Task: estimate the DFT-PBEsol result for rhombohedral GST124 (101̄1) (#166) (7.3 Å thick film).
Answer: surface energy σ 0.35 J/m^2